The adsorbed product of the step TiCl4 → TiCl3* + Cl* on O(2×1)/W(110) with threefold-hollow adsorption at θ_O = 0.5 (adsorbed at an areal density of 0.88/nm²) was studied in r2SCAN on r2SCAN+rVV10 geometries (remark: the product may have lower forms), where its work function (WF) of the surface with the adsorbed species equals 5.32 eV.